Simulation summary

Within transition-state theory on rev-vdW-DF2//r²SCAN+rVV10, the reaction O-H* + HfI4 → O-HfI3* + HI at a full inhibitor layer of (dimethylamino)trimethylsilane (bound by SiMe3(NMe2) + H* → SiC3H9* + C2H7N; 2.5 per nm²) on a-HfO₂ with an OH site density of 6.7 sites/nm² (1.19 nm² periodic slab, gas held at 10 Pa) (remark: not checked against measurements; one patch of a glass that a learned potential made; with estimated vibrations) is found to have an Arrhenius activation energy of the surface reaction starting from the adsorbed state at 250 °C of 1.38 eV, a base-10 logarithm of the reverse rate coefficient in s⁻¹ at 250 °C of -0.5, a kB T² d ln k_des/dT for the gaseous product at 250 °C of 0.34 eV, a log10 of the rate coefficient for desorption of the gaseous product in s⁻¹ at 250 °C of 12.2 and a log10 γ (γ = reaction probability per collision) at 250 °C of -13.2. Within rev-vdW-DF2//r²SCAN+rVV10, the reaction 2 C2H5S* → C4H10S* + S* at a full inhibitor layer of ethanethiol (bound by EtSH → C2H5S* + ½ H2; 5.0 per nm²) on bare (100) face of TiN (1.78 nm² supercell) (remark: r2SCAN+rVV10 missed its lab check on layers' densities and losses) is found to have a barrier height of 1.45 eV. Within r²SCAN+rVV10, the reaction O-H* + AlH3(NMe3) → O-AlH2(NMe3)* + H2 (AlH3(NMe3) = trihydrido(trimethylamine)aluminium) at a full inhibitor layer of (dimethylamino)trimethylsilane (bound by SiMe3(NMe2) + H* → SiC3H9* + C2H7N; 2.8 per nm²), less one molecule per cell, on a-SiO₂ with an OH site density of 4.1 sites/nm² (1.45 nm² supercell) (remark: not checked against measurements; one patch of a glass that a learned potential made; the slab has a lower form) is found to have a ΔETS (vs. separated reactants) of 0.13 eV, an Ea from the adsorbed state of 0.76 eV, a shift of the transition-state energy by the inhibitor, inhibited less uninhibited surface, each at its best site of 0.88 eV, a ΔE, separated reactants → adsorbed products of -1.60 eV and a ΔE_rxn (separated reactants → separated products) of -1.78 eV.